We ran strained cells' stresses (r2SCAN+rVV10) on TlScTe2 in R-3m (temperature: 600, bands: hse06, carriers: electrons, doping: 19) and found that its input longitudinal modulus for the AMSET calculation is 71 GPa.
When Ca2PoI2 in R-3m (temperature: 300, bands: hse06, carriers: holes, doping: 19) is calculated with strained cells' stresses (r2SCAN+rVV10), the input longitudinal modulus for the AMSET calculation is 33 GPa.
We ran strained cells' stresses (r2SCAN) on Bi2Al4O9 in Pbam (temperature: 300, bands: hse06, carriers: holes, doping: 19) and found that its input longitudinal modulus for the AMSET calculation is 229 GPa.